| compound | space group | system | functional | remark | result |
|---|---|---|---|---|---|
| a-Ta2O5 with a surface OH coverage of 4.7 per nm² | - | bis(ethylcyclopentadienyl)ruthenium adsorbed on a full inhibitor layer of butanethiol (bound by BuSH + OH* → C4H9S* + H2O; 3.1 per nm²), slab cell with a surface area of 1.27 nm² | rev-vdW-DF2//r2SCAN+rVV10 | not checked against measurements; one patch of a glass that a learned potential made; the slab has a lower form | adsorption energy for molecular (undissociated) adsorption, negative if favourable -0.71 eV |
| methyl-functionalized amorphous SiO2 (model of SiOCH) with 2.8 Si-CH3/nm² and 1.4 OH/nm² | - | butyl(dimethylamino)dimethylsilane adsorbed, 10 Pa gas pressure, 1.45 nm² cell | transition-state theory on HSE06-D3(BJ)//r2SCAN+rVV10 | not checked against measurements; one patch of a glass that a learned potential made; the slab may have a lower form | log10 of the equilibrium site occupancy (fraction of sites) by the intact molecule at 250 °C, neglecting reactions -4.8 |
| gaseous Mo(CO)(PF3) | - | name: carbonyl(trifluorophosphine)molybdenum | ωB97M-V without VV10//ωB97X-D3(BJ) | not checked against measurements; a ground state's spin is unsure | static electronic polarizability (α_xx + α_yy + α_zz)/3 13.4 Å³ |
| Co | No. 194 | P randomly substituted for Co, defect-to-lattice-site ratio 12.0:100, initial spin moments aligned parallel | GGA-PBEsol | - | density of states at the Fermi level 0.93 states/(eV atom) |
| TaSi2 | P6222 | Ni migration by the vacancy mechanism, on Si's site, paired with a vacancy of Si, rich limits set by the pure elements or spontaneous vacancies, ignoring other compounds | r²SCAN | this method missed its lab check; diffusion in real samples may be far faster | Ta-rich activation energy for diffusion via equilibrium vacancies 2.46 eV; Si-rich activation energy for diffusion via equilibrium vacancies 3.15 eV |
| one Kr atom on free-standing monolayer h-BN with a six-atom hole (one ring) whose 6 rim atoms each carry one H | - | - | HSE06-D3(BJ) on r2SCAN+rVV10 geometries | r2SCAN+rVV10 missed its lab check on the few such cases measured | adsorption energy E_ads in the physisorbed state (negative when bound) -0.136 eV |
| interstitial F in amorphous In-Ga-Zn oxide (In:Ga:Zn = 2:2:1) | - | at a site where it rests at charge -1 as a fluoride ion, with F bonded to Ga at 1.96 Å, Ga at 2.15 Å, Fermi level at the conduction band minimum, against ½F2 | HSE | a learned potential made the glass; not checked against measurements; one site in one model | defect formation energy E^f[X^q] for q = -1 -2.76 eV |
| wurtzite GaN | - | point defect Ir_i, net spin moment: 0 μB for charge +3, 1 μB for charge +2, metastable defect configuration for charge +2 | DD-r2SCAN | one charge is never the lowest (negative U); such values missed their lab check | PL FWHM (0 K, hole capture, initial charge +2) 0.47 eV |
| surface-hydroxylated m-HfO2(-111) (2.3 OH_t and 2.3 OH_br per nm²) | - | C atom (bonded to 3 H and C; one of 2 alike) of intact adsorbed AlMe2(OiPr), adsorbate coverage of 0.76 per nm² | PBEsol ΔSCF on r2SCAN+rVV10 geometries | its lab check passed, but had no case like this | BE(C 1s) relative to E_vac of the surface prior to adsorption (single-line experimental calibration) 289.36 eV |
| La3GaBr3 | No. 221 | r2SCAN lattice parameters and atomic positions | r2SCAN + spin-orbit coupling | without dispersion, so weakly bound layers or chains may lie too far apart | ρλ at constant λ 47.3 ×10⁻¹⁶ Ω m² |
| gaseous CoBr(CO)3 | - | name: bromotricarbonylcobalt | ωB97M-V//ωB97X-D3(BJ) | not checked against measurements; a ground state's spin is unsure | vertical ionization energy 8.82 eV; adiabatic ionization energy 8.39 eV; adiabatic electron affinity (AEA) 1.77 eV |
| tetragonal BaTiO3(001) film (space group P4mm) between two short-circuited SrO-terminated SrRuO3(001) electrodes | - | ferroelectric thickness 17 cation layers, TiO2 terminal planes, -2% strain along both in-plane axes, cubic perovskite SrRuO3 contacts strained to match the film, abrupt interfaces, one domain, first layer next to the electrode that P points away from | r2SCAN+rVV10 | not checked against measurements | average Bader charge of the cations in cation plane 1 2.30 e; average Bader charge of the cations in cation plane 2 1.56 e; average Bader charge of the cations in cation plane 3 2.29 e; average Bader charge of the cations in cation plane 4 1.56 e; average Bader charge of the cations in cation plane 5 2.29 e; average Bader charge of the cations in cation plane 6 1.56 e |
| Si(001)-(2×1) with first-layer atoms of Ge and all other surface sites capped by H | - | reaction SiHCl* → Si* + HCl(g) (elimination from an adsorbed fragment; the group's Cl leaves with one of its own H atoms) bridging the two atoms of one dimer (Ge and Ge), lateral cell area of 2.36 nm² | transition-state theory on HSE06-D3(BJ)//r2SCAN+rVV10 | not checked against measurements | log10 of the rate constant in s⁻¹ at 400 °C -5.4; log10 of the rate constant in s⁻¹ at 600 °C -1.0; log10 of the rate constant in s⁻¹ at 800 °C 1.8; log10 of the rate constant in s⁻¹ at 1000 °C 3.7 |
| InAs | No. 216 | 1/2[1-10](111) slip, glide-set plane | HSE06 on r2SCAN geometries | not checked against measurements; the cell has little or no gap | unstable stacking fault energy γ_usf with in-plane relaxation also allowed 1054 mJ/m² |
| gas-phase dissociation i-C3F7OCH3 → CH3OC(CF3)2 + F | - | parent molecule: heptafluoroisopropyl methyl ether | PBE0-D3(BJ)//ωB97X-D3(BJ) | not checked against measurements | energy required to break the bond at T = 0 K 4.53 eV |
| gaseous AlCl2(StBu) | - | name: (tert-butanethiolato)dichloroaluminium | ωB97X-D3(BJ) | - | Hirshfeld atomic charge of Al 0.48 e; Hirshfeld charge per Cl atom -0.19 e; Hirshfeld charge on the tert-butanethiolato ligand -0.09 e |
| CNH2* dissociation into NH2* and C* on the Co/Si-terminated CoSi(100) surface | - | - | RPBE//rev-vdW-DF2 | - | activation energy from the adsorbed reactant 1.62 eV |
| amorphous phase of In-Ga-Zn-O with 4:2:3 cation stoichiometry | - | Zn atom (bonded to 4 O; 2.65 Å from the defect) at interstitial H (charge -1; as a hydroxyl; nearest metals Zn at 2.7 Å, Ga at 2.7 Å, Zn at 2.7 Å, In at 2.8 Å and In at 3.0 Å) | r²SCAN | such values missed their lab check; a learned potential made the glass; metals trap two of the electrons, and in HSE06 such forms are almost never as stable as charge +1; includes a lasting rearrangement of the glass | C_Q(⁶⁷Zn) 20.5 MHz; electric-field-gradient (EFG) asymmetry η 0.33 |
| subsurface interstitial H under the Al/Ir-terminated IrAl(110) surface | - | 2.0 H atoms/nm², most stable site 2.15 to 4.3 Å deep | rev-vdW-DF2 | - | vertical position of H above the clean surface's outermost atoms -3.09 Å; distance from the hydrogen atom to its nearest iridium neighbor 1.67 Å; distance from the hydrogen atom to its nearest aluminum neighbor 2.01 Å; atoms-in-molecules (AIM) charge of hydrogen -0.31 e |
| amorphous In2O3 | - | In atom (bonded to 5 O at 2.07 to 2.30 Å), defect-free, melt-quenched sample 3 | LAK on r2SCAN geometries | such values missed their lab check, which had only other elements; a learned potential made the glass; the sign means little, as η is near 1 | nuclear quadrupole interaction constant C_Q(¹¹⁵In) -229 MHz |
| BAs | F-43m | slip by 1/2[1-10] on (111), in the shuffle set, with 10×10²⁰ free electrons per cm³ | r²SCAN | not checked against measurements | γ_usf with in-plane atomic positions held fixed and relaxation along the plane normal 2605 mJ/m²; fractional slip displacement at the energy maximum, relaxed only along the plane normal 0.5; theoretical shear strength from the maximum slope of the γ-surface slip path, with relaxation only perpendicular to the slip plane 25.10 GPa |
| missing O atom with S added, near the boundary of amorphous Al2O3 on amorphous In3GaZn2O8 | - | 0.4 Å into the a-Al2O3 from interface 1 | HSE | one site in one model; this method missed its lab check | one third of the trace of the 33S hyperfine tensor A, atom with the most spin, charge state +3 22.4 MHz |
| 5-atom Ir cluster on β-Si3N4(10-10) with 4.5 NH2 and 4.5 NH per nm² | - | unreacted with the surface | GGA-PBEsol | the same calculation in r2SCAN+rVV10 missed its lab check; may include a change of the surface itself; rests on an intact structure that is metastable against reacting with the surface; the flat form isn't level | energy of the heaped or upright form less the flat-lying form -0.74 eV |
| dissociation of SiI3N(C(CH3)(NCH3))(CH3)* into Me-amd* and SiI3* on the Ni-terminated δ-Ni2Si(100) surface (axes b < a < c) | - | Me-amd: N,N'-dimethylacetamidinate | RPBE//rev-vdW-DF2 | a lower, chelated state may have been missed; the path may rise further; only an estimate, as no saddle converged; further bonds break past the saddle | activation energy from the adsorbed reactant 0.14 eV |
| hexagonal La2O3 | No. 164 | point defect C_O, charge -1, spin 1/2, on the O site with 6 La at a mean 2.73 Å, about D3d symmetry, nucleus: O with 4 La at 2.35 to 2.43 Å, 5.07 Å from the atom with the most spin, mean of 6 alike | HSE | - | ¹⁷O Fermi contact term -3.04 MHz; b(¹⁷O) in A∥ = a + 2b -0.90 MHz; C_Q(¹⁷O) -0.51 MHz; EFG asymmetry (V_xx − V_yy)/V_zz 0.24; N↑ − N↓ in the atom's Voronoi cell 0.005 electrons; PAW-sphere p spin population of the atom 0.004 electrons |
| aqueous cleavage of the Si-O bond of Si(OH)3-OSO2OH (a cluster model of SiO2 in sulfuric acid) by OH⁻ | - | extra explicit waters: 3, etchant: 1 M, mechanism: associative, path: alternative to the lowest found | r2SCAN-D4/SMD//B3LYP-D4 | this method missed its lab check | activation free energy at 25 °C (largest rise from the reactants or any earlier minimum) 43.2 kJ mol⁻¹ |
| N* on Rh(111) with 4.0 pre-adsorbed NH* per nm² | - | lateral cell area: 1.01 nm² | optB88-vdW//rev-vdW-DF2 | the same calculation in rev-vdW-DF2 missed its lab check on clean surfaces | formation energy referenced to gas-phase NH3 and H2 0.48 eV; adsorption energy relative to that on the clean surface (positive = destabilized) 0.12 eV |
| anatase-phase TiO2 with 2 Gd substituted for Ti and 1 O atom removed in a cell of 16 formula units | - | space group P1, fully optimized lattice, most stable atomic arrangement found, axes referred to ideal anatase with a ≤ b | r2SCAN+rVV10 | not checked against measurements; the anatase cell is probably only metastable | cell parameter a 3.780 Å; unit-cell edge length b 3.813 Å; c 10.064 Å; volume per formula unit 36.26 Å³; max. cell-angle deviation from 90° 0.4 ° |
| Ru2Al3 | I4/mmm | r2SCAN structure | HSE06 + Boltzmann transport with a constant mean free path | not checked against measurements | relative resistivity change in a transverse magnetic field (orbital effect, averaged over three axes, B times mean free path of 100 T nm) 0.67 %; relative resistivity change in a transverse magnetic field (orbital effect, averaged over three axes, B times mean free path of 1000 T nm) 25 %; orbital magnetoresistance with field parallel to current (average of three axes, B times mean free path = 100 T nm) 0.14 %; orbital magnetoresistance with field parallel to current (average of three axes, B times mean free path = 1000 T nm) 7.0 % |
| reaction BiH2(g) → BiH(g) + H(g) | - | - | ωB97M-V//ωB97X-D3(BJ) | not checked against measurements | energy required to break the bond at T = 0 K 2.17 eV |
| gas-phase dissociation GePhCl3 → GeCl3 + Ph | - | - | r2SCAN-D4//ωB97X-D3(BJ) | not checked against measurements | energy required to break the bond at T = 0 K 3.41 eV |
| gas-phase reaction MoF4 → MoF3 + F | - | - | a collision-limit estimate on ωB97M(2)//PBE0-D3(BJ) | not checked against measurements | log10 of the upper-bound first-order rate constant (s⁻¹) in the high-pressure limit at 200 °C -31.5; log10 of the upper-bound first-order rate constant (s⁻¹) in the high-pressure limit at 300 °C -23.0; log10 of the upper-bound first-order rate constant (s⁻¹) in the high-pressure limit at 400 °C -17.1 |